Simulation summary

Within r2SCAN+rVV10, C10H13ClN2O4 [P21, #4] is found to have an EFG V_zz (Cl) of 1.67 ×10²¹ V/m², a (V_xx − V_yy)/V_zz at the Cl site of 0.96, an abs(C_Q) for Cl of 3.30 MHz and a highest NQR transition frequency for Cl of 1.89 MHz.